Simulation summary

Compound & Symmetry & Case & Method & DOS within ~0.4 eV of EF [states/eV per atom] \\
\hline
Zr2PtGa2 & No. 127 & - & r²SCAN & 0.378 \\
LaCoIr & No. 74 & Pt(Co), x_Pt = 12.5% & HSE & 0.536 \\
Sc2ZrN2 & R-3m & - & GGA-PBEsol & 0.537 \\
TaWMo3 & No. 107 & Zr(W), site fraction 1/5 & r²SCAN+SOC & 0.437 \\
AuCu3 & I4/mmm & neutral Cu vacancy (site 1 of 2), 32-atom cell & HSE & 0.239 \\
SrPdAuGa2 & No. 67 & Cd(Pd), site fraction 1/6 & GGA-PBEsol & 0.494 \\
Ta2GaC MAX phase & No. 194 & Au(Ga), site fraction 1/8 & optB86b-vdW & 0.371 \\
Pd2CuSn & No. 123 & - & r²SCAN & 0.458 \\
HfTi5N4 & No. 2 & S(N) (next to 1 Hf and 5 Ti), site fraction 1/12 & GAM & 0.610 \\
NbWSi3C5 & P3m1 & N substituting for C (site 4 of 5), 1 in 20 & HSE12 & 0.200 \\
NbS & No. 164 & Zr(Nb), site fraction 1/18 & GGA-PBEsol & 0.600 \\
HfNb2N3 & No. 187 & C(N) (site 1 of 3), site fraction 1/24 & r²SCAN & 0.280 \\